Compound  Space group  System  Method  Remark  Result
Ta4AlC3(0001) surface  P63/mmc  -  the study of adsorption in HSE06+D4 (starting from r2SCAN's structures)  -  HSE06+D4 adsorption energy of oxygen -2.127 eV
NiRhAs(111) surface  P4/nmm  -  the study of adsorption in HSE06+D4 (starting from r2SCAN's structures)  -  HSE06+D4 adsorption energy of oxygen 0.94 eV; HSE06+D4 adsorption energy of nitrogen 0.53 eV; difference in adsorption energies ΔE_ads(N) − ΔE_ads(O) from D4-corrected HSE06 -0.41 eV
Nb5Ga2Sb(001) surface  I4/mcm  -  the study of adsorption in HSE06+D4 (starting from r2SCAN's structures)  -  HSE06+D4 adsorption energy of oxygen -3.502 eV
Hf2CoGe2  C2/m  (010) surface  the study of adsorption in HSE06+D4 (starting from r2SCAN's structures)  -  HSE06+D4 adsorption energy of oxygen -3.491 eV
NbGaSi(131) surface  Cmcm  -  the study of adsorption in HSE06+D4 (starting from r2SCAN's structures)  -  HSE06+D4 adsorption energy of oxygen -1.155 eV
Ca2Pt8P(0001) surface  P-6m2  -  the study of adsorption in HSE06+D4 (starting from r2SCAN's structures)  -  HSE06+D4 adsorption energy of oxygen -0.16 eV; ΔE_ads(OH) at the HSE06-D4 level -0.31 eV; difference in adsorption energies (O minus OH) at the HSE06-D4 level 0.14 eV
Sc5Ti3N8(01-12) surface  R-3m  -  the study of adsorption in HSE06+D4 (starting from r2SCAN's structures)  on one of two sides that nearly tie  HSE06+D4 adsorption energy of oxygen 0.12 eV
Hf2Cr2C3(31-1) surface  C2/m  -  the study of adsorption in HSE06+D4 (starting from r2SCAN's structures)  -  HSE06+D4 adsorption energy of oxygen -2.50 eV
Y3CuGe3(20-1) surface  C2/m  -  the study of adsorption in HSE06+D4 (starting from r2SCAN's structures)  -  HSE06+D4 adsorption energy of oxygen -1.82 eV
CuAu-I ordered InGaAs2  P-4m2  (112) surface  the study of adsorption in HSE06+D4 (starting from r2SCAN+rVV10's structures)  -  HSE06+D4 adsorption energy of oxygen 1.03 eV; HSE06+D4 adsorption energy of sulfur -0.08 eV; difference in adsorption energies ΔE_ads(O) − ΔE_ads(S) from D4-corrected HSE06 1.104 eV
Hf4CN3(01-18) surface  R-3m  -  the study of adsorption in HSE06+D4 (starting from r2SCAN's structures)  -  HSE06+D4 adsorption energy of oxygen -1.24 eV
rock salt VC(100) surface  -  -  the study of adsorption in HSE06+D4 (starting from r2SCAN's structures)  -  HSE06+D4 adsorption energy of oxygen 0.58 eV
BaLaCuTe3(101) surface  Pnma  -  the study of adsorption in HSE06+D4 (starting from r2SCAN+rVV10's structures)  -  HSE06+D4 adsorption energy of oxygen 0.77 eV; HSE06+D4 adsorption energy of sulfur -0.64 eV; difference in adsorption energies ΔE_ads(O) − ΔE_ads(S) from D4-corrected HSE06 1.408 eV
HgZn2Te3(010) surface  Cc  -  the study of adsorption in HSE06+D4 (starting from r2SCAN+rVV10's structures)  -  HSE06+D4 adsorption energy of oxygen 1.98 eV; HSE06+D4 adsorption energy of sulfur 0.45 eV; difference in adsorption energies ΔE_ads(O) − ΔE_ads(S) from D4-corrected HSE06 1.528 eV
Pr2Al2Ge(010) surface  Immm  -  the study of adsorption in HSE06+D4 (starting from r2SCAN's structures)  -  HSE06+D4 adsorption energy of oxygen -2.56 eV
Sm10Te19(001) surface  P42/n  -  the study of adsorption in HSE06+D4 (starting from r2SCAN+rVV10's structures)  -  HSE06+D4 adsorption energy of oxygen 0.49 eV; HSE06+D4 adsorption energy of sulfur -0.52 eV; difference in adsorption energies ΔE_ads(O) − ΔE_ads(S) from D4-corrected HSE06 1.014 eV
CuPt-ordered GaAlAs2  R3m  (11-20) surface  the study of adsorption in HSE06+D4 (starting from r2SCAN's structures)  -  HSE06+D4 adsorption energy of oxygen 0.39 eV; HSE06+D4 adsorption energy of sulfur -0.37 eV; difference in adsorption energies ΔE_ads(O) − ΔE_ads(S) from D4-corrected HSE06 0.766 eV
chalcopyrite ZnSnP2  I-42d  (110) surface  the study of adsorption in HSE06+D4 (starting from r2SCAN+rVV10's structures)  -  HSE06+D4 adsorption energy of oxygen 0.70 eV; HSE06+D4 adsorption energy of sulfur -0.18 eV; difference in adsorption energies ΔE_ads(O) − ΔE_ads(S) from D4-corrected HSE06 0.877 eV
Ti2NbGa(110) surface  Cmcm  -  the study of adsorption in HSE06+D4 (starting from r2SCAN's structures)  -  HSE06+D4 adsorption energy of oxygen -3.32 eV
RhAs3(100) surface  Im-3  slab: large  the study of adsorption in HSE06+D4 (starting from r2SCAN's structures)  on one of two sides that nearly tie  HSE06+D4 adsorption energy of oxygen 0.81 eV; difference in adsorption energies ΔE_ads(C) − ΔE_ads(O) from D4-corrected HSE06 2.534 eV
defect chalcopyrite ZnGa2Te4(100) surface  I-4  -  the study of adsorption in HSE06+D4 (starting from r2SCAN+rVV10's structures)  -  HSE06+D4 adsorption energy of oxygen 1.57 eV; HSE06+D4 adsorption energy of sulfur -0.21 eV; difference in adsorption energies ΔE_ads(O) − ΔE_ads(S) from D4-corrected HSE06 1.78 eV
zinc-blende GaN  F-43m  (110) surface  the study of adsorption in HSE06+D4 (starting from r2SCAN's structures)  -  HSE06+D4 adsorption energy of oxygen 2.57 eV; HSE06+D4 adsorption energy of sulfur -0.42 eV; difference in adsorption energies ΔE_ads(O) − ΔE_ads(S) from D4-corrected HSE06 2.996 eV
LaAs2P3(100) surface  P21/m  -  the study of adsorption in HSE06+D4 (starting from r2SCAN+rVV10's structures)  -  HSE06+D4 adsorption energy of oxygen -0.26 eV; HSE06+D4 adsorption energy of sulfur -0.83 eV; difference in adsorption energies ΔE_ads(O) − ΔE_ads(S) from D4-corrected HSE06 0.574 eV
NiCu2Zn(111) surface  P4/mmm  -  the study of adsorption in HSE06+D4 (starting from r2SCAN's structures)  -  HSE06+D4 adsorption energy of oxygen 0.83 eV; HSE06+D4 adsorption energy of nitrogen 1.22 eV; difference in adsorption energies ΔE_ads(N) − ΔE_ads(O) from D4-corrected HSE06 0.40 eV